First-principles data

antipolar o-ZrO2 (Pbca) with 6.25% Sc cation substitution compensated by 1.56% vacancies on the O sublattice, no applied stress, one SQS realization with cell contents Zr30Sc2O63 by r2SCAN (remark: not checked against measurements) → ΔE vs. Pca2_1 -6.6 meV per formula unit
O-deficient, La-doped monoclinic HfO2 (P21/c), 12.5% of cation sites holding La and 3.12% of O sites empty for charge neutrality, no applied stress, one SQS realization with cell contents Hf28La4O62 by LDA (remark: not checked against measurements) → ΔE vs. Pca2_1 -2.9 meV per formula unit
antipolar orthorhombic (Pbca) HfO2 with In on 12.5% of the cation sites and compensating vacancies on 3.12% of the O sites, stress-free, one quasi-random Hf28In4O62 cell by r2SCAN (remark: not checked against measurements) → ΔE vs. Pca2_1 -11.2 meV per formula unit
P42/nmc ZrO2 containing 12.5 cation% La, 6.25 cation% Ce and compensating vacancies on 3.12% of O sites, no applied stress, one SQS realization with cell contents Zr26La4Ce2O62 by HSE06 on r2SCAN+rVV10 geometries (remark: the same calculation in r2SCAN+rVV10 missed its lab check; the polar phase is strongly distorted; the tetragonal cell is distorted, and is tetragonal only on average) → ΔE vs. Pca2_1 -17.4 meV per formula unit
antipolar orthorhombic (Pbca) ZrO2 doped with 9.38 cat.% Ge, no applied stress, one SQS realization with cell contents Zr29Ge3O64 by r2SCAN (remark: not checked against measurements; the polar phase is strongly distorted) → ΔE vs. Pca2_1 50.7 meV per formula unit
Pbcn-phase HfO2 with Y and Nb substituting 6.25% and 6.25% of the cations, respectively, no applied stress, one SQS realization with cell contents Hf28Y2Nb2O64 by r2SCAN+rVV10 (remark: not checked against measurements) → ΔE vs. Pca2_1 63.1 meV per formula unit
antipolar orthorhombic (Pbca) ZrO2 with Ni on 9.38% of the cation sites and compensating vacancies on 4.69% of the O sites, stress-free, one quasi-random Zr29Ni3O61 cell by r2SCAN+rVV10 (remark: not checked against measurements) → ΔE vs. Pca2_1 -12.0 meV per formula unit
tetragonal (P42/nmc) ZrO2 with Sr on 6.25% of the cation sites and compensating vacancies on 3.12% of the O sites, with the dopants filling adjacent cation planes in turn, normal to the polar phase's c axis, stress-free, Zr30Sr2O62 cell by r2SCAN (remark: the same calculation in r2SCAN+rVV10 missed its lab check; the tetragonal cell is distorted, and is tetragonal only on average) → ΔE vs. Pca2_1 -15.5 meV per formula unit
tetragonal (P42/nmc) HfO2 co-doped with 6.25 at.% In and 6.25 at.% Ta (cation basis), no applied stress, one SQS realization with cell contents Hf28In2Ta2O64 by HSE06 on r2SCAN+rVV10 geometries (remark: the same calculation in r2SCAN+rVV10 missed its lab check) → ΔE vs. Pca2_1 66.1 meV per formula unit
Gd/F co-substituted tetragonal ZrO2 of space group P42/nmc, with Gd on 3.12% of cation sites and F on 1.56% of anion sites, no applied stress, one SQS realization with cell contents Zr31GdO63F by HSE06 on r2SCAN+rVV10 geometries (remark: the same calculation in r2SCAN+rVV10 missed its lab check) → ΔE vs. Pca2_1 32.7 meV per formula unit
P42/nmc ZrO2 containing 12.5 cation% Al, 6.25 cation% Si and compensating vacancies on 3.12% of O sites, no applied stress, one SQS realization with cell contents Zr26Al4Si2O62 by HSE06 on r2SCAN+rVV10 geometries (remark: the same calculation in r2SCAN+rVV10 missed its lab check; the polar phase is strongly distorted) → ΔE vs. Pca2_1 -120.6 meV per formula unit
non-polar orthorhombic (Pbcn) HfO2 with Al on 3.12% of the cation sites and Ta on 3.12% of the cation sites, stress-free, one quasi-random Hf30AlTaO64 cell by r2SCAN (remark: not checked against measurements) → ΔE vs. Pca2_1 -2.3 meV per formula unit
monoclinic (P21/c) ZrO2 with Al on 12.5% of the cation sites, Ge on 6.25% of the cation sites and compensating vacancies on 3.12% of the O sites, stress-free, one quasi-random Zr26Al4Ge2O62 cell by PBEsol (remark: not checked against measurements; the polar phase is strongly distorted) → ΔE vs. Pca2_1 -85.4 meV per formula unit
co-substituted orthorhombic HfO2 (space group Pbcn, No. 60) with cation-site occupancies of 6.25% Al and 3.12% Ce and 1.56% of the O sublattice unoccupied to balance the charge, no applied stress, one SQS realization with cell contents Hf29Al2CeO63 by r2SCAN (remark: not checked against measurements) → ΔE vs. Pca2_1 17.2 meV per formula unit
tetragonal (P42/nmc) Hf0.5Zr0.5O2 with C on 3.12% of the cation sites, stress-free, one quasi-random Zr16Hf15CO64 cell by r2SCAN+rVV10 (remark: this method missed its lab check; the tetragonal cell is distorted, and is tetragonal only on average) → ΔE vs. Pca2_1 38.8 meV per formula unit
tetragonal (P42/nmc) ZrO2 with Ta on 3.12% of the cation sites and N on 1.56% of the anion sites, stress-free, one quasi-random Zr31TaO63N cell by HSE06 on r2SCAN+rVV10 geometries (remark: the same calculation in r2SCAN+rVV10 missed its lab check) → ΔE vs. Pca2_1 33.3 meV per formula unit